DFT results

With DFT-LDA, we obtain for a (001) slab of cuprostibite (Cu$_{2}$Sb) (slab thickness = 6.1 Å) a computed electronic band gap of 0.00 eV. Measurements on bulk Cu2Sb (P4/nmm) find a band gap of 0 eV (a metal, no gap). With HSE06 hybrid DFT, we obtain for Mg$_{3}$P$_{2}$ (space group P-3m1) a computed electronic band gap of 1.83 eV. Experiment gives Mg3P2 (Ia-3) a band gap of 1.6 eV (approximate value).